Rb2NaAmBr6 (rubidium sodium americium bromide) in Fm-3m, #225 was studied in r²SCAN+rVV10, where its electron effective mass m_n* (density of states) equals 2.5 mₑ, its electron effective density of states (Nc) at 300 K equals 1e+20 per cm³, its energy separation to the next conduction band of the same spin equals 3.40 eV, its energy distance to the bottom of the conduction band of opposite spin equals 2.65 eV, its m_h equals 5.3 mₑ and its hole density-of-states effective mass equals 7.8 mₑ.
Within r2SCAN, the Zr-Rh-Zn compound Zr4RhZn in I422, #97 is found to have a width of the photon-energy range with hyperbolic dispersion of 0.00 eV and a mean ε2 over 800–2500 nm (interband only, no Drude term) of 65.
magnesium metavanadate in P2_1, #4 was studied in r²SCAN+SOC, where its valence-band spin-splitting energy equals 0.00 meV, its CB spin splitting equals 0.00 meV and its conduction-band spin-splitting constant α equals 0.08 eV Å.
Within r²SCAN+rVV10, NaRuBr6 (sodium ruthenium bromide) in P4_2/m, #84 is found to have a maximum integrated spin magnetization within an atomic sphere of 1.82 μ_B and an E(best non-AM order) − E(best AM order) of -29 meV per magnetic atom.
La2AuAs2O in C2/m was studied in r2SCAN, where its theoretical minimum vertical gap between the valence and conduction bands equals 0.21 eV and its theoretical fundamental gap including spin–orbit effects equals 0.12 eV.
Within r2SCAN, the Ni-Ir compound NiIr2 in Pnma, #62 is found to have a net spin moment of 0.38 μ_B/atom.
Within r2SCAN, the V-Fe-Ru compound V5FeRu4 in P4/mmm, #123 is found to have an unscreened plasma energy of the conduction electrons of 4.84 eV, a smallest eigenvalue of the unscreened plasma frequency tensor of 4.18 eV, a lowest plasmon excitation energy of 10.96 eV, an opaque-surface solar absorptance α_sol of 37 %, a VLT (10 nm film) of 13 % and a width of the photon-energy range with hyperbolic dispersion of 0.00 eV.
Within r²SCAN+U, NiPtNbO6 in P42nm is found to have a magnitude of e²qQ/h at the Nb site of 21.3 MHz and a highest Nb NQR frequency of 3.32 MHz.